## BaScCuTe3 in Cmcm, No. 63
HSE results
computed largest gap near EF: 0.888 eV
computed ε(lowest unoccupied) − ε(highest occupied): 0.888 eV

## Nb2WGe2 in P4/mbm
r²SCAN results
enthalpy of formation: -0.2 eV per atom

## SrHfV2O8 in C2/m, No. 12
HSE12 results
computed largest gap near EF: 5.195 eV
computed ε(lowest unoccupied) − ε(highest occupied): 5.195 eV

## ScPd2AgGa2 in P-3m1, No. 164, (10-10) surface, 7.6 Å thick film
HISS results
density of states N(E) averaged over approximately EF ± 0.2 eV: 0.457 states/eV per atom

## Nb2Pd9Zn in P4/mmm, No. 123, neutral oxygen in an interstitial position, 24-atom supercell, elemental reference states
MACE-MPA-0 (machine-learned potential) results
formation energy: -0.4 eV

## SrYIr4 in F-43m, No. 216, lutetium at the yttrium position, site fraction 1/4
mBEEF results
density of states N(E) averaged over approximately EF ± 0.4 eV: 0.782 states/eV per atom

## MgRu2B2 in P4/mbm, No. 127, platinum at the ruthenium position, site fraction 1/12
HSEsol results
density of states N(E) averaged over approximately EF ± 0.4 eV: 0.209 states/eV per atom

## K2SrCd2O4 in C2/m, No. 12
HSE results
computed minimum direct energy gap: 2.738 eV

## Sr4ZnIn3 in P4/mmm, No. 123, (110) surface, 5.6 Å thick film
GGA-PBEsol results
E_vac − EF: 2.8 eV

## Cd2SSe in Pm, neutral Li interstitial, 24-atom cell, from the pure elements
DFT-LDA results
remark: doubtful: it includes the strain energy of another functional's geometry
formation energy: -0.8 eV

## Pb6S5Te in C2/m, No. 12, (100) surface, 10.4 Å thick film
HSE results
computed electronic band gap: 1.3 eV

## YScGa2N4 in P2/m, No. 10, neutral nitrogen-on-scandium antisite, 32-atom supercell, elemental reference states
BLYP results
remark: doubtful: it includes the strain energy of another functional's geometry
formation energy: 7.0 eV